Simulation summary

Q: What does HSE06@PBE give for the (010) surface of GaAl3As4 [Cm] (6.0 Å film)?
A: The theoretical electronic band gap is 1.6 eV.
As measured, bulk Ga0.25Al0.75As (alloy, F-43m) has a band gap of 2.0 eV (300 K, indirect, Schottky barrier photoresponse).